Within r²SCAN, the (001) face of LaYMn₄Ge₄ in P4/mmm (top layer a half layer of La, then Ge) is found to have a surface formation energy of 1.22 J m⁻².